Computed values

r2SCAN-D4//ωB97X-D3(BJ) predicts that the appearance of Cl⁺ from gaseous InCl(OH) under electron impact (co-products: In(OH) + 2 e⁻) (remark: not checked against measurements) has a reaction threshold energy from thermochemistry at 0 K of 15.24 eV.
ωB97M-V//ωB97X-D3(BJ) gives the gas-phase ion-pair formation e⁻ + SnMe2(iPr) → SnMe(iPr)⁺ + CH3⁻ + e⁻ (remark: not checked against measurements) a reaction threshold energy from thermochemistry at 0 K of 8.99 eV.
B2GP-PLYP-D3(BJ)//ωB97X-D3(BJ) gives the gas-phase ion-pair formation e⁻ + Ni(CO)2(py) → Ni(CO)(py)⁻ + CO⁺ + e⁻ (py: pyridine) (remark: not checked against measurements; the double hybrid and the other functionals disagree; spin-contaminated; an electronic state is unsure) a reaction threshold energy from thermochemistry at 0 K of 17.06 eV.
r2SCAN-D4//ωB97X-D3(BJ) predicts that the gas-phase dissociative ionization e⁻ + Nb(OEt)5 → Nb(OEt)4 + OEt⁺ (rearranged) + 2 e⁻ (remark: not checked against measurements) has a reaction threshold energy from thermochemistry at 0 K of 10.28 eV.
PBE0-D3(BJ)//ωB97X-D3(BJ) gives the gas-phase dissociative ionization e⁻ + Rh(MeCp)(cod) → Rh(MeCp)⁺ + cod + 2 e⁻ (cod: 1,5-cyclooctadiene) (remark: not checked against measurements) a reaction threshold energy from thermochemistry at 0 K of 9.94 eV.
B2GP-PLYP-D3(BJ)//ωB97X-D3(BJ) predicts that the gas-phase dissociative ionization e⁻ + CH2FCHF2 → CHF2CH2⁺ (rearranged) + F + 2 e⁻ (parent molecule: 1,1,2-trifluoroethane) (remark: this method's mean absolute error is over its lab check's limit) has a reaction threshold energy from thermochemistry at 0 K of 12.23 eV.
ωB97M-V//ωB97X-D3(BJ) predicts that the gas-phase ion-pair formation e⁻ + SiH2(OEt)2 → SiH(OEt)2⁺ + H⁻ + e⁻ (remark: not checked against measurements) has a reaction threshold energy from thermochemistry at 0 K of 9.35 eV.
r2SCAN-D4//ωB97X-D3(BJ) predicts that the gas-phase ion-pair formation e⁻ + SiF3(NMe2) → SiF3⁻ + NMe2⁺ + e⁻ (remark: not checked against measurements; a ground state's spin is unsure; the ion is taken intact, though it has a lower isomer) has a reaction threshold energy from thermochemistry at 0 K of 10.62 eV.
CCSD(T)//ωB97X-D3(BJ) gives the gas-phase dissociative ionization e⁻ + CBr3 → CBr2 + Br⁺ + 2 e⁻ (remark: not checked against measurements) a reaction threshold energy from thermochemistry at 0 K of 13.89 eV.
B2GP-PLYP-D3(BJ)//ωB97X-D3(BJ) gives the gas-phase electron–MoSF3 collision process yielding the MoSF2⁺ fragment ion, a neutral F atom and 2 free electrons (remark: not checked against measurements; spin-contaminated) a reaction threshold energy from thermochemistry at 0 K of 13.73 eV.
CCSD(T)//ωB97X-D3(BJ) gives the dissociative attachment process e + MoCl4I → I + MoCl4⁻ in the gas phase (remark: not checked against measurements; a large triples correction) a reaction threshold energy from thermochemistry at 0 K of -2.19 eV.
r2SCAN-D4//ωB97X-D3(BJ) gives the gas-phase dissociative ionization e⁻ + Nb(O)Me → NbMe + O⁺ + 2 e⁻ (remark: not checked against measurements) a reaction threshold energy from thermochemistry at 0 K of 21.30 eV.